First-principles data

Crystal & Space group & System & Theory & Remark & Result \\
\hline
trigonal Mg$_{6}$PtAg$_{2}$ & P$\bar{3}$m1 & - & EAM (force field) & - & atomic volume 20.1 Å³ per atom \\
AgF$_{2}$ & - & (010) film, approx. thickness 11 Å, Br instead of the outermost F & r²SCAN & - & WF 6.43 eV \\
GdPdBi & - & (110) film, approx. thickness 12 Å, La instead of the outermost Gd & GGA-PBEsol & - & WF 3.29 eV \\
hexagonal ordered YTe$_{0.5}$S$_{0.5}$ & P6$_{3}$/mmc & - & rVV10 & - & electronic DOS in a window of about ±0.4 eV centered on the Fermi energy 0.344 states/eV per atom \\
MnPSe4 & C2/m & sheet, 1 layer & GAM & - & magnetic moment 0.41 μB per atom \\
FeRhNi2 & I4/mmm & - & HSE & doubtful: it includes the strain energy of another functional's geometry & formation energy per atom -0.23 eV/atom \\
orthorhombic Cu$_{2}$GeTe$_{3}$ & Fdd2 & V$_\text{Ge}$[0], cell size N$_{atoms}$ = 24 & r²SCAN & - & average outward movement of the atoms coordinating the defect site -0.139 Å; max. displacement of host atoms 0.241 Å \\
orthorhombic Sr$_{2}$CdAs$_{2}$ & Cmc2$_{1}$ & V$_\text{As}$[0] (8-fold site), 30-atom host supercell, chemical potentials taken from the elemental phases & PBEsol+D3(BJ) & doubtful: it includes the strain energy of another functional's geometry & E$_{form}$ 3.62 eV \\
tetragonal Ta$_{5}$Mn$_{4}$Rh & P4/mmm & - & HSE12s & - & electronic DOS in a window of about ±0.2 eV centered on the Fermi energy 0.494 states/eV per atom \\
(100)-oriented tetragonal FrCdP surface & P4/nmm & 6.7 Å slab & HSEsol+SOC & - & CBM depth below vacuum 2.65 eV \\
tetragonal Ba$_{5}$Ge$_{2}$Bi & I4/mcm & Ge$_\text{i}$[0], cell size N$_{atoms}$ = 32 & r²SCAN+SOC & - & electronic DOS in a window of about ±0.4 eV centered on the Fermi energy 0.415 states/eV per atom \\
hexagonal Au$_{7}$Al$_{3}$ & P6$_{3}$mc & Al$_\text{Au}$[0] (12-fold site), 40-site supercell, μ_Al at the Al-rich limit & HSE & doubtful: it includes the strain energy of another functional's geometry & E$_{form}$ -0.19 eV \\
(001)-oriented orthorhombic LaAuS$_{2}$ surface & Pmma & 17.3 Å slab & GGA-PBEsol & - & CBM depth below vacuum 4.06 eV \\
monoclinic Sr$_{2}$LaLuF$_{10}$ & C2 & - & GGA-PBEsol & - & CBM effective mass 0.96 mₑ \\
(001)-oriented tetragonal Sc$_{2}$IrO$_{6}$ surface & P4$_{2}$/mnm & 18.7 Å slab & HSE & - & calculated band gap 0.00 eV \\
monoclinic CaScCuSe$_{3}$ & P2$_{1}$/m & - & r²SCAN+D3(BJ) & - & atomic volume 21.6 Å³ per atom \\
(100)-oriented tetragonal Ti$_{2}$NiAl surface & I4/mmm & 8.2 Å slab & HSEsol & doubtful: it includes the strain energy of another functional's geometry & surface energy γ 2.04 J/m² \\
monoclinic CaCo$_{5}$Zn$_{7}$ & C2 & V$_\text{Zn}$[0] (next to 1 Ca, 6 Co and 7 Zn), cell size N$_{atoms}$ = 26 & PBEsol+DMFT & - & maximum PM-phase persistent d-shell moment 0.902 μ_B; largest unscreened (instantaneous) d-shell local moment 1.570 μ_B \\
tetragonal MgIr$_{4}$ & I4/m & - & GGA-PBEsol & - & atomic volume 14.3 Å³ per atom \\
(001)-oriented monoclinic Pb$_{2}$PdCl$_{6}$ surface & P2$_{1}$/c & 4.0 Å slab & r²SCAN & - & CBM depth below vacuum 4.95 eV \\
hexagonal Th$_{7}$Te$_{12}$ & P$\bar{6}$ & V$_\text{Te}$[0] (site 3 of 4), cell size N$_{atoms}$ = 38 & r²SCAN & - & average outward movement of the atoms coordinating the defect site 0.011 Å; max. displacement of host atoms 0.326 Å \\
tetragonal Ti$_{5}$Te$_{4}$ & I4/m & - & OFR2 & - & electronic DOS in a window of about ±0.4 eV centered on the Fermi energy 0.816 states/eV per atom \\
orthorhombic Ti$_{2}$CoIrGe$_{2}$ & Pmc2$_{1}$ & - & GGA-PBEsol & - & electronic DOS in a window of about ±0.4 eV centered on the Fermi energy 0.743 states/eV per atom; enthalpy of mixing ΔH$_{mix}$ from the Pnma end members TiIrGe and TiCoGe 3.358 meV/atom \\
hexagonal Mg$_{3}$Ir$_{3}$ZnGa$_{2}$ & P$\bar{6}$2m & Pt$_\text{Ir}$, 1-in-9 replacement & PET-OMat-S (machine-learned potential) & - & substitution energy E$_{sub}$ -0.59 eV \\